When the reaction O-H* + GaCl3 → O-GaCl2* + HCl (first ligand exchange) on monoclinic HfO₂(1̄11) hydroxylated to 2.3 terminal OH/nm² and 2.3 bridging OH/nm² (1.31 nm² supercell) is calculated with r²SCAN+rVV10, the final length of the Ga-O bond formed in the reaction is 1.82 Å. When the reaction O-GaEt2* + O3 → O-GaEt(OOOEt)* (oxidant's insertion; following O-H* + GaEt3 → O-GaEt2* + C2H6; the grafted Ga is bonded to one O and one OH of the surface) on hydroxylated (101) surface of α-cristobalite SiO₂, 4.9 OH nm⁻², all single silanols (1.63 nm² surface cell) is calculated with r²SCAN+rVV10, the Ga–O distance for the bond formed in the reaction, in the product is 1.86 Å and the C–O distance for the bond formed in the reaction, in the product is 1.43 Å.